DFT results

| Compound | Case | Theory | Remark | Result |
|---|---|---|---|---|
| Ge (Fd-3m) with Si on 3.12% of the Ge sites (1.4×10²¹ cm⁻³) | periodic array of neutral dopants, at the undoped r2SCAN lattice, no spin-orbit coupling, conduction band edge taken at L | HSE06 on r2SCAN geometries | not checked against measurements | impurity scattering potential for electrons (rms matrix element times cell volume) at q = 1.11 Å⁻¹ and 0.03 eV from the conduction band edge 19 eV Å³ |
| heavily Si-doped GaN (P6₃mc) at a doping level of 6.1×10²⁰ cm⁻³ (1.39% of Ga replaced) | periodic charge-neutral doping, pristine r2SCAN lattice constants, SOC not included | TASK on r2SCAN geometries | not checked against measurements | impurity scattering potential for electrons (rms matrix element times cell volume) at q = 0.40 Å⁻¹ and 0.65 eV from the conduction band edge 58 eV Å³ |
| ZnO (hexagonal, P63mc) with 2.78% S occupancy on the O site (1.2×10²¹ cm⁻³) | periodic charge-neutral doping, pristine r2SCAN lattice constants, SOC not included | HSE06 on r2SCAN geometries | not checked against measurements | impurity scattering potential for electrons (rms matrix element times cell volume) at q = 0.60 Å⁻¹ and 1.05 eV from the conduction band edge 41 eV Å³ |
| 4H-SiC (P63mc) with As on 2.08% of the Si sites (1.0×10²¹ cm⁻³) | periodic array of neutral dopants, site beside 4 C (quasi-cubic), at the undoped r2SCAN lattice, site symmetry 3m, no spin-orbit coupling | TASK on r2SCAN geometries | not checked against measurements; another form is close in energy, and other methods may prefer it | impurity scattering potential for electrons (rms matrix element times cell volume) at q = 1.18 Å⁻¹ and 0.00 eV from the conduction band edge 22 eV Å³ |
| β-Ga2O3 (C2/m) with Ge on 8.33% of the Ga sites (3.2×10²¹ cm⁻³) | periodic array of neutral dopants, site beside 4 O, at the undoped r2SCAN lattice, site symmetry m, no spin-orbit coupling | r2SCAN | not checked against measurements; another form is close in energy, and other methods may prefer it | impurity scattering potential for electrons (rms matrix element times cell volume) at q = 0.87 Å⁻¹ and 1.74 eV from the conduction band edge 100 eV Å³ |
| Al-doped InGaZnO4 (R3m, 6.25% of Ga sites, 7.7×10²⁰ cm⁻³) | host crystal with unmixed Ga and Zn layers at its undoped r2SCAN lattice constants, regularly spaced neutral dopants, without spin-orbit effects | r2SCAN | not checked against measurements | impurity scattering potential for electrons (rms matrix element times cell volume) at q = 0.60 Å⁻¹ and 1.09 eV from the conduction band edge 34 eV Å³ |
| β-Ga2O3 (C2/m) containing H_O defects at 6.3×10²⁰ cm⁻³ (1.11% of all O sites) | r2SCAN cell dimensions of the dopant-free crystal, periodic neutral dopants, site 3-fold coordinated by Ga (1 of these tetrahedral), local point group m, spin-orbit effects excluded | r2SCAN | not checked against measurements; another form is close in energy, and other methods may prefer it | impurity scattering potential for electrons (rms matrix element times cell volume) at q = 0.56 Å⁻¹ and 0.92 eV from the conduction band edge 160 eV Å³ |
| 3C-SiC (F-43m) with P on 3.7% of the C sites (1.8×10²¹ cm⁻³) | periodic array of neutral dopants, at the undoped r2SCAN lattice, no spin-orbit coupling | HSE06 on r2SCAN geometries | not checked against measurements | impurity scattering potential for electrons (rms matrix element times cell volume) at q = 0.96 Å⁻¹ and 0.89 eV from the conduction band edge 46 eV Å³ |
| InGaZnO4 (R3m) with B on 25% of the In sites (3.1×10²¹ cm⁻³) | crystal with Ga and Zn in separate layers, periodic array of neutral dopants, at the undoped r2SCAN lattice, site symmetry m, no spin-orbit coupling | r2SCAN | not checked against measurements; the host is distorted throughout the cell | impurity scattering potential for electrons (rms matrix element times cell volume) at q = 1.12 Å⁻¹ and 2.69 eV from the conduction band edge 27 eV Å³ |
| β-Ga2O3:Y (C2/m) with [Y] = 1.6×10²¹ cm⁻³ (4.17% of the Ga sites) | periodically repeated neutral dopants, site with 6 O neighbors and point symmetry m, r2SCAN lattice constants of the pristine host, no SOC | HSE06 on r2SCAN geometries | not checked against measurements | impurity scattering potential for electrons (rms matrix element times cell volume) at q = 0.67 Å⁻¹ and 1.21 eV from the conduction band edge 43 eV Å³ |
| In2O3 (Ia-3) with Sn on 1.56% of the In sites (4.8×10²⁰ cm⁻³) | periodic array of neutral dopants, site beside 6 O, at the undoped r2SCAN lattice, site symmetry -3, no spin-orbit coupling | r2SCAN | not checked against measurements; another form is close in energy, and other methods may prefer it | impurity scattering potential for electrons (rms matrix element times cell volume) at q = 0.54 Å⁻¹ and 0.99 eV from the conduction band edge 46 eV Å³ |
| Ge-doped 4H-SiC (P6₃mc, 1.0×10²¹ cm⁻³, 2.08% of Si sites substituted) | dopants: neutral and periodic, site: hexagonal, neighbors: 4 C, lattice: undoped r2SCAN, site symmetry: 3m, SOC: off | TASK on r2SCAN geometries | not checked against measurements; another form is close in energy, and other methods may prefer it | impurity scattering potential for electrons (rms matrix element times cell volume) at q = 1.18 Å⁻¹ and 0.00 eV from the conduction band edge 10 eV Å³ |
| InAs (F-43m) with Se replacing 3.12% of the As atoms (5.6×10²⁰ cm⁻³) | non-SOC calculation, ordered array of charge-neutral dopants, undoped r2SCAN+rVV10 cell parameters | TASK on r2SCAN geometries | not checked against measurements | impurity scattering potential for electrons (rms matrix element times cell volume) at q = 0.90 Å⁻¹ and 1.27 eV from the conduction band edge 49 eV Å³ |
| β-Ga2O3 (C2/m) with Ce on 2.5% of the Ga sites (9.5×10²⁰ cm⁻³) | periodic array of neutral dopants, site beside 6 O, at the undoped r2SCAN lattice, no spin-orbit coupling | r2SCAN | not checked against measurements; dopant states pin the Fermi level, so the carrier count is an estimate | impurity scattering potential for electrons (rms matrix element times cell volume) at q = 0.67 Å⁻¹ and 1.19 eV from the conduction band edge 26 eV Å³ |
| InGaZnO4 (space group R3m) doped with 3.1×10²¹ cm⁻³ Y on 25% of the Ga sites | host crystal with unmixed Ga and Zn layers at its undoped r2SCAN lattice constants, regularly spaced neutral dopants, without spin-orbit effects | HSE06 on r2SCAN geometries | not checked against measurements | impurity scattering potential for electrons (rms matrix element times cell volume) at q = 1.12 Å⁻¹ and 2.69 eV from the conduction band edge 80 eV Å³ |
| heavily Te-doped GaN (P6₃mc) at a doping level of 9.2×10²⁰ cm⁻³ (2.08% of N replaced) | periodic charge-neutral doping, pristine r2SCAN lattice constants, SOC not included | TASK on r2SCAN geometries | not checked against measurements | impurity scattering potential for electrons (rms matrix element times cell volume) at q = 0.61 Å⁻¹ and 1.21 eV from the conduction band edge 120 eV Å³ |